Computed values

Crystal & Symmetry & System & Functional & Result \\
\hline
rhombohedral O$_3$PbTi & R3m & - & GW (G0W0 from PBE) & calculated minimum direct energy gap 4.060 eV \\
tetragonal Cd$_3$Mg$_5$S$_8$ & P$\bar{4}$ & - & SevenNet-0 (machine-learned potential) & lowest q = 0 optical phonon frequency ν$_{opt}$ (minus sign if imaginary) 59.21 cm⁻¹ \\
orthorhombic O$_5$SbTa & Amm2 & uniaxial strain ∥ [010]: -2.4% & SevenNet-l3i5 (machine-learned potential) & V/N 14.0 Å³ per atom \\
cubic Sn$_3$Sr$_4$ & I$\bar{4}$3d & fixed Sr$_4$Bi$_3$ cell & GGA-PBE & average distance from each atom to its closest neighbor 3.435 Å; average of the 8 shortest interatomic distances from the Sn site 3.540 Å \\